Simulation summary

DFT-r2SCAN predicts that Na₄IrO₄ [I4/m, no. 87] has a stiffness matrix element C11 of 94.3 GPa, a stiffness matrix element C12 of 20.6 GPa, a stiffness matrix element C13 of 35.1 GPa, a stiffness matrix element C33 of 110 GPa, a stiffness matrix element C44 of 19.4 GPa and a stiffness matrix element C66 of 43.5 GPa.
r2SCAN+rVV10 gives Ba2LaGaS5 [Cmc21] a stiffness matrix element C44 of 18.4 GPa, a stiffness matrix element C55 of 35.8 GPa and a stiffness matrix element C66 of 26.7 GPa.
r2SCAN+rVV10 gives Sr₆AsP₂N [P2₁/c, no. 14] a stiffness matrix element C46 of 2.9 GPa.
DFT-r2SCAN gives Sr₉In₄ [I4/m, no. 87] a stiffness matrix element C11 of 30.1 GPa, a stiffness matrix element C12 of 17.4 GPa, a stiffness matrix element C13 of 15.9 GPa, a stiffness matrix element C33 of 39.0 GPa, a stiffness matrix element C44 of 15.8 GPa and a stiffness matrix element C66 of 2.2 GPa.
DFT-r2SCAN predicts that Ti5CoZn4 [P4/mmm] has a stiffness matrix element C11 of 184 GPa, a stiffness matrix element C12 of 74.0 GPa, a stiffness matrix element C13 of 113 GPa, a stiffness matrix element C33 of 131 GPa, a stiffness matrix element C44 of 108 GPa and a stiffness matrix element C66 of 73.7 GPa.
r2SCAN+U predicts that Bi₂NiGeO₆ [R3, no. 146] has a stiffness matrix element C11 of 239 GPa, a stiffness matrix element C12 of 132 GPa, a stiffness matrix element C13 of 57.0 GPa, a stiffness matrix element C33 of 166 GPa, a stiffness matrix element C44 of 51.5 GPa and a stiffness matrix element C14 of 16.7 GPa.
DFT-r2SCAN gives lithium pyroarsenate [P1̄, no. 2] a stiffness matrix element C45 of -1.1 GPa, a stiffness matrix element C46 of -1.0 GPa and a stiffness matrix element C56 of 1.9 GPa.
DFT-r2SCAN predicts that CrB-type YCo has a stiffness matrix element C44 of 32.0 GPa, a stiffness matrix element C55 of 38.1 GPa and a stiffness matrix element C66 of 39.7 GPa.
r2SCAN+rVV10 predicts that RbGeTaS₅ [P1̄, no. 2] has a stiffness matrix element C45 of -0.1 GPa, a stiffness matrix element C46 of 0.2 GPa and a stiffness matrix element C56 of -2.0 GPa.
DFT-r2SCAN gives BaRu₂BP [I4mm, no. 107] a stiffness matrix element C11 of 227 GPa, a stiffness matrix element C12 of 72.3 GPa, a stiffness matrix element C13 of 51.2 GPa, a stiffness matrix element C33 of 112 GPa, a stiffness matrix element C44 of 28.0 GPa and a stiffness matrix element C66 of 111 GPa.
r2SCAN+rVV10 gives BaSr₈As₆ [R3̄, no. 148] a stiffness matrix element C11 of 69.7 GPa, a stiffness matrix element C12 of 31.1 GPa, a stiffness matrix element C13 of 31.0 GPa, a stiffness matrix element C33 of 22.2 GPa, a stiffness matrix element C44 of 30.4 GPa and a stiffness matrix element C14 of 0.0 GPa.
DFT-r2SCAN predicts that TaPd₆Au [P4/mmm, no. 123] has a stiffness matrix element C11 of 255 GPa, a stiffness matrix element C12 of 171 GPa, a stiffness matrix element C13 of 157 GPa, a stiffness matrix element C33 of 253 GPa, a stiffness matrix element C44 of 88.3 GPa and a stiffness matrix element C66 of 108 GPa.
DFT-r2SCAN gives Ta₂Nb₃B₆ [Cmmm, no. 65] a stiffness matrix element C11 of 579 GPa, a stiffness matrix element C12 of 130 GPa, a stiffness matrix element C13 of 179 GPa, a stiffness matrix element C22 of 590 GPa, a stiffness matrix element C23 of 161 GPa and a stiffness matrix element C33 of 509 GPa.
DFT-r2SCAN predicts that CuGa₅Se₈ [P4̄2m, no. 111] has a stiffness matrix element C11 of 70.0 GPa, a stiffness matrix element C12 of 40.2 GPa, a stiffness matrix element C13 of 31.0 GPa, a stiffness matrix element C33 of 67.1 GPa, a stiffness matrix element C44 of 33.8 GPa and a stiffness matrix element C66 of 45.2 GPa.
r2SCAN+U gives MnBO3 [P-1] a stiffness matrix element C11 of 322 GPa, a stiffness matrix element C12 of 97.5 GPa, a stiffness matrix element C13 of 136 GPa, a stiffness matrix element C22 of 255 GPa, a stiffness matrix element C23 of 123 GPa and a stiffness matrix element C33 of 272 GPa.
DFT-r2SCAN gives La₂Ni₃AuGa₄ [P4̄m2, no. 115] a stiffness matrix element C11 of 156 GPa, a stiffness matrix element C12 of 55.8 GPa, a stiffness matrix element C13 of 101 GPa, a stiffness matrix element C33 of 132 GPa, a stiffness matrix element C44 of 39.3 GPa and a stiffness matrix element C66 of 4.4 GPa.